Computed values

When Al2NP in P-4m2 (-1.6% uniaxial strain along [100]) is calculated with HSE06 hybrid DFT (remark: doubtful: the average over energy may be far from the value at the Fermi level itself, and can even change the other way), the near-Fermi-level density of states (DOS, window half-width ≈ 0.2 eV) is 0.052 states/eV per atom. When AlPSiSe in P3m1 is calculated with r²SCAN+D4, the calculated VBM–CBM gap is 1.14 eV. We ran HSE06 hybrid DFT on TlAlPAs in P-4m2 (remark: without LO-TO splitting) and found that its highest Γ-point phonon frequency is 403 cm^-1. We ran r2SCAN meta-GGA on LaAg3Si2 in Cmmm (in the LaAg3Al2 lattice) and found that its near-Fermi-level density of states (DOS, window half-width ≈ 0.2 eV) is 0.363 states/eV per atom, its direction-averaged ω_p is 5.436 eV and its orientation-averaged ρλ product is 13.69 10⁻¹⁶ Ω m². When BaReN3 in Cmcm is calculated with HISS+SOC, the cell volume per atom is 16.0 Å³ per atom. When LiAcPH in P4/nmm is calculated with DFT (PBEsol), the elastic stiffness constant C13 is 49.83 GPa, the elastic stiffness constant C33 is 48.19 GPa, the elastic stiffness constant C44 is 58.08 GPa, the Poisson's ratio ν_H in the Hill approximation is 0.237, the speed of sound (longitudinal, polycrystalline) is 4.137 km/s and the v_t (polycrystal) is 2.430 km/s. We ran DFT (PBEsol) on CdLa3O in Pm-3m (+1% [110] uniaxial strain) and found that its calculated VBM–CBM gap is 0.00 eV. When SrLa2SnO6 in R3 is calculated with DFT (PBEsol) (remark: without LO-TO splitting), the highest Γ-point phonon frequency is 576 cm^-1. When MgCdS2 in R3m is calculated with AM05, the energy relative to the P-4m2 phase is 0.96 meV per atom. When Au2In2BiSb in P-4m2 is calculated with DFT-LDA, the near-Fermi-level density of states (DOS, window half-width ≈ 0.2 eV) is 0.354 states/eV per atom. We ran r2SCAN meta-GGA on Li2ScYSe4 in P2/m and found that its lowest zone-center optical phonon frequency (negative if imaginary) is 78.33 cm^-1, its mean electronic dielectric constant ε_∞ is 6.539 and its direction-averaged n(0) is 2.557. When Sr2AgCu in R3m is calculated with DFT-LDA (remark: doubtful), the avg. Fermi velocity v_F is 4.622 10⁵ m/s. When RbAlTe2 in C2/c (in the CsAlTe2 lattice) is calculated with r2SCAN meta-GGA, the calculated VBM–CBM gap is 2.21 eV. We ran HSEsol on Ca2NbN3 in C2/c and found that its calculated E_g (direct) is 2.524 eV, its harmonic mean of the directional hole effective masses is 0.554 mₑ, its Hill shear modulus is 56.87 GPa, its Young's modulus (Voigt–Reuss–Hill average) is 149.1 GPa, its Poisson's ratio ν_H in the Hill approximation is 0.311 and its speed of sound (longitudinal, polycrystalline) is 7.215 km/s. When VGaRu2 in P4/mmm is calculated with HSE12s, the elastic Debye temperature θ_D is 534.7 K. We ran DFT (PBEsol) on RbAgZnO2 in I4mm and found that its calculated VBM–CBM gap is 0.00 eV. We ran HSE06 hybrid DFT on AlGa3PAs2Sb in P1 and found that its average distance d_avg from Al to the 4 nearest atoms is 2.488 angstrom. We ran DFT (PBEsol) on Cd2Si2P3As in C2 and found that its incompressibility is 79 GPa. When NaAlAsH in P6_3mc (pressure: 3 GPa) is calculated with r2SCAN meta-GGA, the cell volume per atom is 17.3 Å³ per atom. We ran HSE06 hybrid DFT on WPt2 in Immm and found that its near-Fermi-level density of states (DOS, window half-width ≈ 0.2 eV) is 0.431 states/eV per atom and its avg. Fermi velocity v_F is 6.836 10⁵ m/s. We ran MACE-MPA-0+D3(BJ) (machine-learned potential) on tetradymite-type Sb2SeTe2 and found that its lowest zone-center optical phonon frequency (negative if imaginary) is 53.38 cm^-1. When La4S2TeSeH4 in C2/m ((001) biaxial strain, ε = +1.6%) is calculated with TPSSh, the calculated E_g (direct) is 2.712 eV. When NaKCd2As2 in P4mm is calculated with DFT (PBEsol), the elastic stiffness constant C44 is 11.77 GPa, the Poisson's ratio ν_H in the Hill approximation is 0.282, the speed of sound (longitudinal, polycrystalline) is 3.248 km/s, the v_t (polycrystal) is 1.789 km/s and the elastic Debye temperature θ_D is 202.2 K. We ran r2SCAN meta-GGA on Ag2ZnSnTe4 in I-42m and found that its unit-cell parameter a is 6.273 angstrom, its lattice constant c is 13.09 angstrom, its ρ_calc is 5.869 g/cm3 and its mean distance to the closest neighbouring atom is 2.718 angstrom. When PtAu in P4/nmm (4/4 superlattice) is calculated with EAM (force field), the cell volume per atom is 16.1 Å³ per atom. When Ga2AlSb3 in C222_1 is calculated with DFT (PBEsol), the heat of formation is -0.12 eV atom⁻¹. When ScAuO2 in P6_3/mmc is calculated with DFT-LDA, the cell volume per atom is 13.2 Å³ per atom. When MoWGe2Si2 in Cmmm is calculated with r2SCAN meta-GGA, the ρ_calc is 9.362 g/cm3, the mean distance to the closest neighbouring atom is 2.620 angstrom, the unit-cell parameter a is 4.624 angstrom, the lattice parameter b is 8.002 angstrom, the lattice constant c is 4.614 angstrom and the Mo-site bond length averaged over the 10 nearest neighbours is 2.665 angstrom. When Cs2ScGaTe4 in C2 is calculated with r2SCAN meta-GGA (remark: without LO-TO splitting), the highest Γ-point phonon frequency is 275 cm^-1. When MgCdZn3Te5 in R3m is calculated with r2SCAN meta-GGA, the cell volume per atom is 30.9 Å³ per atom. When ScInAl2N4 in C2/m (+1.6% biaxial strain in the (100) plane) is calculated with DFT (PBEsol) (remark: without LO-TO splitting), the highest Γ-point phonon frequency is 630 cm^-1. We ran PBEsol+SOC on IrPt2Ni in Pmmm and found that its net spin moment is 0.03 μB per atom.